vdW-DF2 run on FrScSe2 (#194) finished: electron band mass = 0.58 m₀
rev-vdW-DF2 run on CaMg5As4 (#164) finished: electron band mass = 0.35 m₀
r²SCAN+SOC run on KNaCu2Te2 (#164) finished: electron band mass = 0.13 m₀
rVV10 run on ZrSnS4 (#12) (remark: doubtful: differences from other cells or methods may come from unequal k-meshes, smearings or other settings) finished: electron band mass = 0.83 m₀
DFT (PBEsol) run on Li2SrAsH (#63) finished: electron band mass = 0.72 m₀
HSE06+D3 run on AlCl3 (#148), sheet, 4 layers finished: electron band mass = 1.29 m₀
mTASK run on CrPS3Te (#12), sheet, 1 layer finished: electron band mass = 1.05 m₀
rSCAN run on In2BiSbO8 (Immm) (remark: doubtful: the gap is so narrow that the bands may be inverted) finished: electron band mass = 0.16 m₀
mBEEF run on Mg3HgTe3Se (#160) (remark: doubtful) finished: electron band mass = 0.18 m₀
mTASK run on double perovskite Ca2AlTaO6 finished: electron band mass = 1.42 m₀
rVV10 run on At2Br (#5), sheet, 3 layers finished: electron band mass = 0.49 m₀
DFT-LDA run on Hg2Zn3S5 (Imm2) finished: electron band mass = 0.07 m₀
DFT (PBEsol) run on Mg2Cd8S6Te3Se (#6) finished: electron band mass = 0.10 m₀
r2SCAN meta-GGA run on Cs2Ni3Te4 (#69) finished: electron band mass = 0.79 m₀
r2SCAN meta-GGA run on BeCd4SeS4 (#1) finished: electron band mass = 0.18 m₀
TASK run on ZnAl2SiAs4 (I-42m) (remark: doubtful) finished: electron band mass = 0.34 m₀
rVV10 run on NiS2 (#14), sheet, 2 layers finished: electron band mass = 0.83 m₀
r²SCAN+D3(BJ) run on NbSe2Br2 (#12) (remark: doubtful) finished: electron band mass = 0.74 m₀
TM run on Cs4PdPtTe4 (#12) finished: electron band mass = 0.73 m₀
TASK run on BaPb2Zr3O9 (C2) finished: electron band mass = 0.67 m₀
r2SCAN meta-GGA run on SrFeRuO6 (P312) (remark: doubtful: the gap is so narrow that the bands may be inverted) finished: electron band mass = 3.45 m₀
r2SCAN meta-GGA run on hexagonal LiO (#194) finished: electron band mass = 0.93 m₀
DFT-LDA run on Tl2SeCl2Br4 (#87) finished: electron band mass = 0.35 m₀
r²SCAN+D3(BJ) run on HfSeH2 (#166), sheet, 3 layers finished: electron band mass = 0.65 m₀
rVV10 run on IrSF (#156) finished: electron band mass = 1.19 m₀
DFT-LDA run on CsRbO (#160) finished: electron band mass = 0.34 m₀
r2SCAN meta-GGA run on BaSrTi2Sn4O12 (#107) (remark: doubtful) finished: electron band mass = 0.80 m₀
DFT (PBEsol) run on Ta2VO6 (#12) (remark: doubtful: the gap is so narrow that the bands may be inverted) finished: electron band mass = 1.14 m₀
r2SCAN meta-GGA run on Zr2Pt2AlBi (#122) finished: electron band mass = 0.76 m₀
TASK run on In2Ga2BAs5 (#119) finished: electron band mass = 0.07 m₀
DFT (PBEsol) run on CdSiPAs (#9) finished: electron band mass = 0.35 m₀
r2SCAN meta-GGA run on CsKMg2As2 (#99) finished: electron band mass = 0.18 m₀